{"compound": "In₃Ir₂TiHf₂", "space_group": "Amm2", "method": "r²SCAN", "D(EF) [per eV per atom]": 0.27}
{"compound": "HfZr5", "space_group": "Cmmm", "method": "r²SCAN", "D(EF) [per eV per atom]": 1.43}
{"compound": "Ti₄Zr₂C₃S₃", "space_group": "C2/c", "method": "r²SCAN", "D(EF) [per eV per atom]": 0.23}
{"compound": "Ga₂Y₃Si₂", "space_group": "C2/m", "method": "r²SCAN", "D(EF) [per eV per atom]": 0.47}
{"compound": "Sn₃NiLa₃Ge₂", "space_group": "P6̄2m", "method": "r²SCAN", "D(EF) [per eV per atom]": 0.54}
{"compound": "HfZr5N4", "space_group": "C2/m", "method": "r²SCAN", "D(EF) [per eV per atom]": 0.48}
{"compound": "Cu₄Ni", "space_group": "R3̄m", "method": "r²SCAN", "D(EF) [per eV per atom]": 0.40}
{"compound": "Zn₂Ca", "space_group": "Imma", "method": "r²SCAN", "D(EF) [per eV per atom]": 0.46}
{"compound": "IrMg₃Y", "space_group": "P2₁/m", "method": "r²SCAN", "D(EF) [per eV per atom]": 0.57}
{"compound": "Y2Ru3Si", "space_group": "P63/mmc", "method": "r²SCAN", "D(EF) [per eV per atom]": 0.62}
{"compound": "Co₈CrZr₃", "space_group": "R3m", "method": "r²SCAN", "D(EF) [per eV per atom]": 1.01}
{"compound": "YRh3P2", "space_group": "C2/m", "method": "r²SCAN", "D(EF) [per eV per atom]": 0.28}